DFT results

| Crystal | Space group | Case | Functional | Surface energy [J/m2] |
|---|---|---|---|---|
| Al12Ni (001) | I4/mmm, No. 139 | no spin | r2SCAN | 1.10 |
| LaLiGe (11-20) | P-62m, No. 189 | - | PBE | 1.00 |